First-principles data

Fe2OsCl8 (P-1) | r2SCAN+U+rVV10 | hole density-of-states effective mass 8.6 m_0 | 300 K effective density of valence-band states NV 6.3e+20 cm^-3 | energy separation to the next valence band of the same spin 0.14 eV